DFT results

1. alpha-Ga2O3 [R-3c], Ce on Ga's site: HSE06 nearest-neighbour distance dNN of Ce (neighbour: O), charge +2 2.08 Å, distance of the Ce atom from the lattice site, charge +2 0.30 Å, nearest-neighbour distance dNN of Ce (neighbour: O), charge +1 2.09 Å, distance of the Ce atom from the lattice site, charge +1 0.28 Å, nearest-neighbour distance dNN of Ce (neighbour: O), charge 0 2.17 Å, distance of the Ce atom from the lattice site, charge 0 0.42 Å